Within PBEsol on HSE06 geometries, an yttrium atom occupying a titanium lattice site in rutile (TiO2) (charge 0, spin 1/2, about C1 symmetry, nucleus: Ti with 6 O at 1.83 to 2.11 Å, 2.11 Å from the atom with the most spin) (remark: the sign means little, as η is near 1) is found to have a quadrupole coupling eQVzz/h of ⁴⁷Ti of -18.8 MHz.
Within DD-PBE0 on HSE06 geometries, a ruthenium atom occupying a titanium lattice site in antiferrodistortive SrTiO3 (charge +1, spin 3/2, about C1 symmetry, nucleus: Ti with 6 O at 1.87 to 2.04 Å, 3.93 Å from the atom with the most spin, mean of 3 alike) (remark: not checked against measurements; some of the distortion may be the host's own) is found to have a quadrupole coupling eQVzz/h of ⁴⁷Ti of 10.4 MHz.